compound  system  method  remark  result
amorphous oxide with a metal composition of In:Ga:Zn = 1:3:6  Zn atom (bonded to 4 O; 2.98 Å from the defect) at an O vacancy (charge 0; the missing O was bonded to 1 Ga and 3 Zn; nearest metals Ga at 1.6 Å, Zn at 1.7 Å, Zn at 1.8 Å, Zn at 2.7 Å and Zn at 3.0 Å)  LAK on r²SCAN geometries  such values missed their lab check; a learned potential made the glass  ⁶⁷Zn quadrupole coupling C_Q (eQV_zz/h) -16.9 MHz
amorphous In-Ga-Zn oxide (In:Ga:Zn = 3:1:1)  Zn atom (bonded to 4 O; to 3 O without the defect; 3.83 Å from the defect) at an O vacancy (charge +2; the missing O was bonded to 2 In and 2 Zn; nearest metals Zn at 2.1 Å, In at 2.2 Å, In at 2.4 Å, Zn at 3.1 Å and In at 3.8 Å)  LAK on r²SCAN geometries  such values missed their lab check; a learned potential made the glass  ⁶⁷Zn quadrupole coupling C_Q (eQV_zz/h) 35.5 MHz
amorphous In-Ga-Zn oxide (In:Ga:Zn = 5:1:6)  Zn atom (bonded to 4 O; 2.59 Å from the defect) at an O vacancy with one H 3.7 Å away (charge -1; as H on metal; the missing O was bonded to 2 In and 2 Zn; the metals nearest to the vacant site are Zn at 1.8 Å, In at 2.0 Å, Zn at 2.3 Å, In at 2.7 Å and In at 3.4 Å)  DFT (r2SCAN)  such values missed their lab check; a learned potential made the glass; it may ionize in a larger cell; metals trap two of the electrons, and in HSE06 such forms are almost never as stable as charge +1  ⁶⁷Zn quadrupole coupling C_Q (eQV_zz/h) 21.0 MHz; asymmetry parameter η of the electric field gradient tensor 0.55
amorphous Ga-Zn oxide (Ga:Zn = 1:5)  Zn atom (bonded to 4 O; 2.96 Å from the defect) at an O vacancy (charge +2; the missing O was bonded to 2 Ga and 1 Zn; nearest metals Zn at 2.3 Å, Ga at 2.9 Å, Ga at 2.9 Å, Zn at 3.0 Å and Zn at 3.2 Å)  DFT (r2SCAN)  such values missed their lab check; a learned potential made the glass; includes a lasting rearrangement of the glass  ⁶⁷Zn quadrupole coupling C_Q (eQV_zz/h) 49.1 MHz; asymmetry parameter η of the electric field gradient tensor 0.14
glassy InGaZnO<sub>4</sub>  Zn atom (bonded to 4 O; 3.90 Å from the defect) (the lower in coupling of 2 such) at an O vacancy holding one H (charge -1; as H on metal; the missing O was bonded to 2 In, 1 Ga and 1 Zn; nearest metals In at 1.8 Å, Zn at 1.9 Å, Ga at 2.3 Å, In at 2.6 Å and Zn at 3.0 Å)  LAK on r²SCAN geometries  such values missed their lab check; a learned potential made the glass; it may ionize in a larger cell; metals trap two of the electrons, and in HSE06 such forms are almost never as stable as charge +1; the sign means little, as η is near 1  ⁶⁷Zn quadrupole coupling C_Q (eQV_zz/h) -22.6 MHz
amorphous oxide with a metal composition of In:Ga:Zn = 3:1:2  Zn atom (neighbours O at 1.94, 2.04 and 2.06 Å; H at 1.62 Å; nearest metal In at 3.02 Å; 1.62 Å from the defect) at an O vacancy holding one H (charge -1; as H on metal; the missing O was bonded to 1 In, 1 Ga and 2 Zn; nearest metals Ga at 2.0 Å, Zn at 2.1 Å, Zn at 2.1 Å, In at 2.5 Å and Ga at 3.3 Å)  DFT (r2SCAN)  such values missed their lab check; a learned potential made the glass; it may ionize in a larger cell; metals trap two of the electrons, and in HSE06 such forms are almost never as stable as charge +1  ⁶⁷Zn quadrupole coupling C_Q (eQV_zz/h) 25.1 MHz; asymmetry parameter η of the electric field gradient tensor 0.60
amorphous In-Ga-Zn oxide (In:Ga:Zn = 2:3:1)  Zn atom (bonded to 4 O; 4.00 Å from the defect) at interstitial H (charge +1; as a hydroxyl; nearest metals Zn at 2.5 Å, In at 2.7 Å, Zn at 2.7 Å, In at 2.8 Å and Ga at 3.1 Å)  LAK on r²SCAN geometries  such values missed their lab check; a learned potential made the glass; includes a lasting rearrangement of the glass  ⁶⁷Zn quadrupole coupling C_Q (eQV_zz/h) 21.2 MHz
amorphous In-Zn oxide (In:Zn = 1:2)  Zn atom (bonded to 4 O; 3.94 Å from the defect) at an O vacancy holding one H (charge +1; as H on metal; the missing O was bonded to 2 In and 2 Zn; nearest metals Zn at 1.9 Å, In at 2.0 Å, Zn at 2.3 Å, In at 2.4 Å and Zn at 3.3 Å)  LAK on r²SCAN geometries  such values missed their lab check; a learned potential made the glass; the sign means little, as η is near 1  ⁶⁷Zn quadrupole coupling C_Q (eQV_zz/h) -11.6 MHz
amorphous oxide with a metal composition of In:Ga:Zn = 1:1:4  Zn atom (bonded to 4 O; 2.43 Å from the defect) at an O vacancy with one H 3.8 Å away (charge -1; as H on metal; the missing O was bonded to 1 In, 1 Ga and 2 Zn; the metals nearest to the vacant site are Zn at 1.6 Å, In at 1.6 Å, Zn at 2.1 Å, Zn at 2.4 Å and Ga at 2.9 Å)  LAK on r²SCAN geometries  such values missed their lab check; a learned potential made the glass; it may ionize in a larger cell; metals trap two of the electrons, and in HSE06 such forms are almost never as stable as charge +1  ⁶⁷Zn quadrupole coupling C_Q (eQV_zz/h) 32.2 MHz
amorphous In-Zn mixed oxide with a molar In-to-Zn ratio of 1:3  Zn atom (bonded to 4 O; 3.76 Å from the defect) at an O vacancy (charge 0; the missing O was bonded to 1 In and 3 Zn; nearest metals Zn at 1.5 Å, Zn at 1.5 Å, In at 2.1 Å, Zn at 2.5 Å and Zn at 3.0 Å)  HSE06 on r²SCAN geometries  such values missed their lab check; a learned potential made the glass; it may ionize in a larger cell  ⁶⁷Zn quadrupole coupling C_Q (eQV_zz/h) 17.8 MHz
amorphous Ga-Zn oxide (Ga:Zn = 1:2)  Zn atom (bonded to 4 O; 3.41 Å from the defect) at an O vacancy holding two H (charge +2; as one H on metal and a hydroxyl; the missing O was bonded to 1 Ga and 3 Zn; nearest metals Ga at 1.7 Å, Zn at 2.1 Å, Zn at 2.3 Å, Zn at 2.9 Å and Ga at 3.4 Å)  HSE06 on r²SCAN geometries  such values missed their lab check; a learned potential made the glass  ⁶⁷Zn quadrupole coupling C_Q (eQV_zz/h) 31.2 MHz
amorphous oxide with a metal composition of In:Ga:Zn = 2:1:2  Zn atom (bonded to 4 O at 1.91 to 2.02 Å) (the 3rd highest in coupling of 3 such), non-defective cell, melt-quench realization 6  LAK on r²SCAN geometries  such values missed their lab check; a learned potential made the glass  ⁶⁷Zn quadrupole coupling C_Q (eQV_zz/h) -19.0 MHz
amorphous In-Zn mixed oxide with a molar In-to-Zn ratio of 2:1  Zn atom (bonded to 5 O at 1.97 to 2.19 Å), non-defective cell, melt-quench realization 5  LAK on r²SCAN geometries  such values missed their lab check; a learned potential made the glass; the sign means little, as η is near 1  ⁶⁷Zn quadrupole coupling C_Q (eQV_zz/h) -14.8 MHz
amorphous oxide with a metal composition of In:Ga:Zn = 1:4:1  Zn atom (bonded to 5 O at 1.94 to 2.48 Å), non-defective cell, melt-quench realization 4  r²SCAN with semicore states  such values missed their lab check; a learned potential made the glass  ⁶⁷Zn quadrupole coupling C_Q (eQV_zz/h) 22.9 MHz
amorphous In-Zn mixed oxide with a molar In-to-Zn ratio of 1:5  Zn atom (bonded to 4 O at 1.90 to 2.10 Å), non-defective cell, melt-quench realization 6  LAK on r²SCAN geometries  such values missed their lab check; a learned potential made the glass  ⁶⁷Zn quadrupole coupling C_Q (eQV_zz/h) -24.6 MHz
amorphous oxide with a metal composition of In:Ga:Zn = 4:2:3  Zn atom (bonded to 4 O; to 5 O without the defect; 2.33 Å from the defect) at an O vacancy with one H 3.7 Å away (charge -1; as H on metal; the missing O was bonded to 1 In, 1 Ga and 2 Zn; the metals nearest to the vacant site are Zn at 1.6 Å, In at 2.0 Å, In at 2.2 Å, Zn at 2.3 Å and Ga at 3.0 Å)  LAK on r²SCAN geometries  such values missed their lab check; a learned potential made the glass; it may ionize in a larger cell; metals trap two of the electrons, and in HSE06 such forms are almost never as stable as charge +1  ⁶⁷Zn quadrupole coupling C_Q (eQV_zz/h) 16.2 MHz
amorphous oxide with a metal composition of In:Ga:Zn = 2:1:3  Zn atom (bonded to 4 O; 3.98 Å from the defect) at an O vacancy (charge 0; the missing O was bonded to 3 In and 1 Zn; nearest metals Zn at 1.9 Å, In at 1.9 Å, In at 2.1 Å, In at 2.3 Å and Ga at 3.3 Å)  HSE06 on r²SCAN geometries  such values missed their lab check; a learned potential made the glass  ⁶⁷Zn quadrupole coupling C_Q (eQV_zz/h) 20.7 MHz
amorphous oxide with a metal composition of In:Ga:Zn = 1:3:2  Zn atom (bonded to 4 O; to 5 O without the defect; 4.00 Å from the defect) at an O vacancy holding two H (charge 0; as two H on metals; the missing O was bonded to 1 Ga and 3 Zn; nearest metals Zn at 1.7 Å, Zn at 2.0 Å, Ga at 2.3 Å, Zn at 2.9 Å and Ga at 3.2 Å)  HSE06 on r²SCAN geometries  such values missed their lab check; a learned potential made the glass  ⁶⁷Zn quadrupole coupling C_Q (eQV_zz/h) 26.1 MHz
amorphous In-Ga-Zn oxide (In:Ga:Zn = 4:1:1)  Zn atom (bonded to 5 O; 3.39 Å from the defect) at an O vacancy (charge +2; the missing O was bonded to 2 In and 1 Zn; nearest metals In at 2.3 Å, Zn at 2.4 Å, In at 2.6 Å, Zn at 2.9 Å and In at 3.1 Å)  LAK on r²SCAN geometries  such values missed their lab check; a learned potential made the glass  ⁶⁷Zn quadrupole coupling C_Q (eQV_zz/h) 9.5 MHz
amorphous In-Zn mixed oxide with a molar In-to-Zn ratio of 1:1  Zn atom (bonded to 5 O; to 4 O without the defect; 3.12 Å from the defect) at an O vacancy with one H 4.6 Å away (charge -1; as H on metal; the missing O was bonded to 3 In and 1 Zn; the metals nearest to the vacant site are In at 1.7 Å, In at 2.3 Å, In at 2.5 Å, In at 2.5 Å and Zn at 3.5 Å)  HSE06 on r²SCAN geometries  such values missed their lab check; a learned potential made the glass; it may ionize in a larger cell; metals trap two of the electrons, and in HSE06 such forms are almost never as stable as charge +1  ⁶⁷Zn quadrupole coupling C_Q (eQV_zz/h) -19.0 MHz
amorphous Ga-Zn mixed oxide with a molar Ga-to-Zn ratio of 5:1  Zn atom (bonded to 5 O at 1.95 to 2.27 Å), non-defective cell, melt-quench realization 6  r²SCAN with semicore states  such values missed their lab check; a learned potential made the glass  ⁶⁷Zn quadrupole coupling C_Q (eQV_zz/h) 32.1 MHz
amorphous In-Zn mixed oxide with a molar In-to-Zn ratio of 5:1  Zn atom (bonded to 4 O; 3.44 Å from the defect) at interstitial H (charge +1; as a hydroxyl; nearest metals Zn at 2.5 Å, In at 2.6 Å, In at 2.6 Å, In at 3.0 Å and Zn at 3.2 Å)  HSE06 on r²SCAN geometries  such values missed their lab check; a learned potential made the glass  ⁶⁷Zn quadrupole coupling C_Q (eQV_zz/h) 23.2 MHz
amorphous Ga-Zn mixed oxide with a molar Ga-to-Zn ratio of 2:1  Zn atom (bonded to 4 O; 2.21 Å from the defect) at an O vacancy (charge +2; the missing O was bonded to 2 Ga and 2 Zn; nearest metals Ga at 2.1 Å, Zn at 2.2 Å, Ga at 2.4 Å, Ga at 3.5 Å and Zn at 3.5 Å)  HSE06 on r²SCAN geometries  such values missed their lab check; a learned potential made the glass; includes a lasting rearrangement of the glass  ⁶⁷Zn quadrupole coupling C_Q (eQV_zz/h) 30.1 MHz
amorphous Ga-Zn mixed oxide with a molar Ga-to-Zn ratio of 1:1  Zn atom (bonded to 3 O; to 4 O without the defect; 3.03 Å from the defect) at an O vacancy holding one H (charge -1; as H on metal; the missing O was bonded to 2 Ga and 1 Zn; nearest metals Zn at 1.7 Å, Ga at 1.9 Å, Zn at 2.5 Å, Zn at 3.0 Å and Ga at 3.1 Å)  LAK on r²SCAN geometries  such values missed their lab check; a learned potential made the glass; metals trap two of the electrons; includes a lasting rearrangement of the glass  ⁶⁷Zn quadrupole coupling C_Q (eQV_zz/h) 48.3 MHz